Computed values

Q: What does PBEsol on HSE06 geometries give for calcium replacing gallium complexed with tin replacing gallium in wurtzite GaN (charge +1, spin 1/2, about C1 symmetry, nucleus: Ga with 4 N at 1.93 to 1.95 Å, 4.65 Å from the atom with the most spin) (remark: the sign means little, as η is near 1)?
A: The quadrupole coupling eQVzz/h of ⁶⁹Ga is 2.91 MHz.